According to PBEsol, cubic Ca3MgF8 in Pm-3m (remark: doubtful: the cell and its end members may not have kept one structure) has a ΔH_mix relative to CaF2 (Fm-3m) and MgF2 (Fm-3m) of 28.39 meV atom⁻¹.